First-principles data

formula	symmetry	functional	remark	energy of mixing from Ga2Al3BAs6 and Ga2Al3BSb6 in the Cm structure [meV/atom]
Ga2Al3BSb5As	#8	HSE	doubtful: it includes the strain energy of another functional's geometry	13.61